Computed values

LDA gives Co3MoNi2Pt2 [P-4m2] (P = 4 GPa) a density of states N(E) averaged over approximately EF ± 0.2 eV of 1.177 states/eV per atom, a spin polarisation near the Fermi level of -64.56 % and a largest local spin magnetic moment μ_spin of 1.731 μ_B. HSE06 predicts that Co4PdCu [P-6] (-0.8% uniaxial strain along [11-20]) (remark: doubtful: the cells may be in different spin or electronic states, so their differences needn't come from the stated change) has a density of states N(E) averaged over approximately EF ± 0.2 eV of 0.373 states/eV per atom, a spin polarisation near the Fermi level of -29.41 % and a largest local spin magnetic moment μ_spin of 2.204 μ_B. LDA gives HfSSe [P63mc] a density of states N(E) averaged over approximately EF ± 0.2 eV of 0.139 states/eV per atom. HSE12s predicts that Al6CuPtRh [P4mm] has a density of states N(E) averaged over approximately EF ± 0.2 eV of 0.340 states/eV per atom.